First-principles data

Within EAM (force field), platinum dialuminide (PtAl2) (space group I4/mmm) (using the CoAl2 cell parameters) is found to have an elastic constant C11 of 94.92 GPa, an elastic constant C12 of 140.5 GPa, an elastic constant C13 of 120.5 GPa, an elastic constant C33 of 221.5 GPa and an elastic constant C44 of 40.42 GPa.

Within MACE-MPA-0 (machine-learned potential), YLiOTe (space group P3m1) is found to have an elastic constant C11 of 85.89 GPa, an elastic constant C12 of 67.06 GPa, an elastic constant C13 of 30.36 GPa, an elastic constant C33 of 113.2 GPa and an elastic constant C44 of -11.48 GPa.

Within EAM (force field), PtAg2 (space group Fm-3m) is found to have an elastic constant C11 of 55.82 GPa, an elastic constant C12 of 89.45 GPa and an elastic constant C44 of -41.68 GPa.

Ag2 Au3 In3 Pd4 (space group P-3m1) was studied in PET-OMat-S (machine-learned potential), where its elastic constant C11 equals 168.2 GPa, its elastic constant C12 equals 98.31 GPa, its elastic constant C13 equals 78.54 GPa, its elastic constant C33 equals 173.2 GPa and its elastic constant C44 equals 13.96 GPa.

Within r2SCAN, GeTiO4 (space group F-43m) (on the lattice of GeSiO4) is found to have an elastic constant C11 of 214.9 GPa, an elastic constant C12 of 234.8 GPa and an elastic constant C44 of -17.45 GPa.

Within MACE-MPA-0 (machine-learned potential), hafnium germanate (HfGeO4) (space group P-4m2) is found to have an elastic constant C11 of 271.6 GPa, an elastic constant C12 of 268.9 GPa, an elastic constant C13 of 64.07 GPa, an elastic constant C33 of 162.7 GPa and an elastic constant C44 of -293.9 GPa.

PdZn3 (space group P-6m2) (on the lattice of PdAg3) was studied in PBEsol, where its elastic constant C11 equals 85.45 GPa, its elastic constant C12 equals 50.08 GPa, its elastic constant C13 equals 22.11 GPa, its elastic constant C33 equals 6.97 GPa and its elastic constant C44 equals 10.87 GPa.

In experiments on Au (Fm-3m), the C11 is 192.44 GPa (single crystal, 296.5 K), the C12 is 157 GPa (single crystal, 298 K, adiabatic), the Poisson's ratio is 0.42 (fcc, as drawn) and the longitudinal speed of sound is 3.24 km/s (approximate). Within PBEsol, gold (Au) (remark: doubtful) is found to have an elastic constant C11 of 196.1 GPa, an elastic constant C12 of 168.6 GPa, a Poisson's ratio (Voigt–Reuss–Hill average) of 0.433 and a longitudinal wave speed c_L in a polycrystal of 3.306 km s⁻¹.

MgSn3O4 (space group P4mm) was studied in PBE+D3(BJ) (remark: doubtful: the cell is unstable against strain in DFT), where its elastic constant C11 equals 104.3 GPa, its elastic constant C12 equals 76.84 GPa, its elastic constant C13 equals 14.21 GPa, its elastic constant C33 equals 24.48 GPa and its elastic constant C44 equals -5.70 GPa.

Within LDA, Li2Be2SiS (space group P4mm) (remark: doubtful) is found to have an elastic constant C11 of 155.1 GPa, an elastic constant C12 of -1.56 GPa, an elastic constant C13 of 26.01 GPa, an elastic constant C33 of 103.4 GPa and an elastic constant C44 of -8.36 GPa.

Within PET-MAD-S 1.6 (machine-learned potential), WO2 (space group P42/mnm) (on the lattice of RuO2) is found to have an elastic constant C11 of 132.6 GPa, an elastic constant C12 of 630.5 GPa, an elastic constant C13 of 444.5 GPa, an elastic constant C33 of 273.0 GPa and an elastic constant C44 of -4.44 GPa.

Within PBEsol, Al1 As1 N2 (space group P3m1) (remark: doubtful: the cell is unstable against strain in DFT) is found to have an elastic constant C11 of 246.3 GPa, an elastic constant C12 of 121.5 GPa, an elastic constant C13 of 19.68 GPa, an elastic constant C33 of 41.12 GPa and an elastic constant C44 of -27.17 GPa.

Within PBE, lanthanum scandate (LaScO3) (space group P-3m1) (remark: doubtful: the cell is unstable against strain in DFT) is found to have an elastic constant C11 of 153.6 GPa, an elastic constant C12 of 178.7 GPa, an elastic constant C13 of 89.18 GPa, an elastic constant C33 of 149.8 GPa and an elastic constant C44 of 53.97 GPa.

Within LDA, silver antimonate (AgSbO3) (space group R-3) (using the NaSbO3 cell parameters) is found to have an elastic constant C11 of 249.6 GPa, an elastic constant C12 of 162.1 GPa, an elastic constant C13 of 113.1 GPa, an elastic constant C33 of 107.0 GPa and an elastic constant C44 of -2.75 GPa.

lead (Pb) (space group Im-3m) was studied in MACE-MPA-0 (machine-learned potential) (remark: doubtful: the cell is unstable against strain in DFT), where its elastic constant C11 equals 31.70 GPa, its elastic constant C12 equals 39.95 GPa and its elastic constant C44 equals 14.45 GPa.

Co1 Fe2 Ni1 (space group P4/mmm) was studied in PET-OMat-S (machine-learned potential), where its elastic constant C11 equals 166.6 GPa, its elastic constant C12 equals 190.5 GPa, its elastic constant C13 equals 135.7 GPa, its elastic constant C33 equals 230.1 GPa and its elastic constant C44 equals 98.41 GPa.